Computed values

crystal & symmetry & case & functional & remark & result \\
\hline
bixbyite In2O3 & - & Li_In center, indium site having 6 oxygen neighbours, mean distance 2.19 Å, excess of spin-up over spin-down worth 1 μB at charge +1 and 0 μB at charge 0 & HSE06 + one-dimensional multiphonon theory & the same atoms are lower as another defect; the carrier changes its orbital on the way; other routes probably dominate; depends on where the coupling is taken; such values missed their lab check badly, and real capture can be far faster & direct NMP electron capture cross section, 300 K, charge state +1 4.9e-17 cm²; direct NMP electron capture cross section, 150 K, charge state +1 1.6e-17 cm²; direct NMP electron capture cross section, 450 K, charge state +1 1.2e-16 cm²; direct multiphonon rate coefficient for electron capture at room temperature into the defect with initial charge q = +1 1.2e-09 cm³/s; activation energy of the electron capture cross-section near 300 K, charge state +1 0.05 eV \\
zinc-blende SiC & - & Ni_Si center, spin magnetic moments of 1 and 2 μB in charge states +1 and 0, respectively & DD-r2SCAN + one-dimensional multiphonon theory with HSE06 coupling & from an extrapolated curve; such values missed their lab check badly, and real capture can be far faster & direct multiphonon hole capture cross-section at room temperature, charge state 0 2.3e-16 cm² \\
InGaZnO4 & P2/m & Mn on Ga's site, with its cations ordered, net spin 3 μB at charge +1 and 4 μB at charge 0 & r2SCAN + one-dimensional multiphonon theory with HSE06 coupling & from an extrapolated curve; other routes probably dominate; such values missed their lab check badly, and real capture can be far faster & direct multiphonon hole capture cross-section at room temperature, charge state 0 7.1e-18 cm² \\
alpha-quartz SiO2 & - & H_i–Ga_Si complex, total spin moment of 1 μB in the -1 charge state and 0 μB in the -2 charge state, with a metastable structure in the -1 charge state & HSE06 + one-dimensional multiphonon theory & one charge is never the lowest (negative U); the pair isn't bound at some charges; one vibration describes it poorly; the repulsion is overstated; depends on where the coupling is taken; such values missed their lab check badly, and real capture can be far faster & direct NMP electron capture cross section, 300 K, charge state -1 3.4e-18 cm²; direct NMP electron capture cross section, 150 K, charge state -1 1.4e-19 cm²; direct NMP electron capture cross section, 450 K, charge state -1 1.5e-17 cm²; direct multiphonon rate coefficient for electron capture at room temperature into the defect with initial charge q = -1 5.7e-11 cm³/s; activation energy of the electron capture cross-section near 300 K, charge state -1 0.10 eV \\
baddeleyite-type HfO2 & - & Cu_Hf center, total spin moment of 2 μB in the -1 charge state and 1 μB in the -2 charge state, with a metastable structure in the -2 charge state & DD-r2SCAN + one-dimensional multiphonon theory with HSE06 coupling & the spin is unsure; the host also self-traps holes; from an extrapolated curve; other routes probably dominate; depends on where the coupling is taken; such values missed their lab check badly, and real capture can be far faster & direct multiphonon hole capture cross-section at room temperature, charge state -2 2e-17 cm² \\
monoclinic ZrO2 & P21/c & Si on Zr's site, net spin 0 μB at charge 0 and 1 μB at charge -1, in a metastable form at charge 0 & DD-r2SCAN + one-dimensional multiphonon theory with HSE06 coupling & from an extrapolated curve; such values missed their lab check badly, and real capture can be far faster & direct NMP electron capture cross section, 300 K, charge state 0 2.1e-16 cm² \\
alpha-Al2O3 & R-3c & C_i center, total spin moment of 0 μB in the +2 charge state and 1 μB in the +1 charge state, with a metastable structure in the +2 charge state & HISS + one-dimensional multiphonon theory with HSE06 coupling & the same atoms are lower as another defect; one charge is never the lowest (negative U); from an extrapolated curve; near or past the s-wave limit, so it only shows fast capture; such values missed their lab check badly, and real capture can be far faster & direct NMP electron capture cross section, 300 K, charge state +2 1.9e-13 cm² \\
wurtzite GaN & P63mc & Tc on Ga's site, net spin 1 μB at charge +1 and 0 μB at charge 0 & HSE06 + one-dimensional multiphonon theory & other routes probably dominate; depends on where the coupling is taken; such values missed their lab check badly, and real capture can be far faster & direct NMP electron capture cross section, 300 K, charge state +1 2.2e-17 cm²; direct NMP electron capture cross section, 150 K, charge state +1 3.6e-17 cm²; direct NMP electron capture cross section, 450 K, charge state +1 1.8e-17 cm²; direct multiphonon rate coefficient for electron capture at room temperature into the defect with initial charge q = +1 5.6e-10 cm³/s; activation energy of the electron capture cross-section near 300 K, charge state +1 -0.01 eV \\
zinc-blende ZnS & F-43m & Sn_Zn center, spin magnetic moments of 0 and 1 μB in charge states +2 and +1, respectively & HSE06 + one-dimensional multiphonon theory & from an extrapolated curve; other routes probably dominate; such values missed their lab check badly, and real capture can be far faster & direct NMP electron capture cross section, 300 K, charge state +2 2.9e-17 cm²; direct NMP electron capture cross section, 150 K, charge state +2 3.3e-18 cm²; direct NMP electron capture cross section, 450 K, charge state +2 1.9e-16 cm²; direct multiphonon rate coefficient for electron capture at room temperature into the defect with initial charge q = +2 7.6e-10 cm³/s; activation energy of the electron capture cross-section near 300 K, charge state +2 0.11 eV \\
Si & - & Fe_i–Zn_Si complex, spin magnetic moments of 4 and 3 μB in charge states 0 and -1, respectively & r2SCAN + one-dimensional multiphonon theory with HSE06 coupling & from an extrapolated curve; other routes probably dominate; such values missed their lab check badly, and real capture can be far faster & direct NMP electron capture cross section, 300 K, charge state 0 1.6e-16 cm²; direct multiphonon hole capture cross-section at room temperature, charge state -1 2.2e-24 cm² \\
hexagonal La2O3 & P-3m1 & Mn on La's site, net spin 3 μB at charge +1 and 4 μB at charge 0, in a metastable form at charge 0 & DD-r2SCAN + one-dimensional multiphonon theory with HSE06 coupling & one charge is never the lowest (negative U); the host also self-traps holes; from an extrapolated curve; such values missed their lab check badly, and real capture can be far faster & direct multiphonon hole capture cross-section at room temperature, charge state 0 3.6e-16 cm² \\
Ge & - & Co_Ge center, spin magnetic moments of 2 and 3 μB in charge states -1 and -2, respectively & DD-r2SCAN + one-dimensional multiphonon theory with HSE06 coupling & depends on the cell's size; this level is far from its measurements; other routes probably dominate; such values missed their lab check badly, and real capture can be far faster & direct NMP electron capture cross section, 300 K, charge state -1 1.8e-23 cm² \\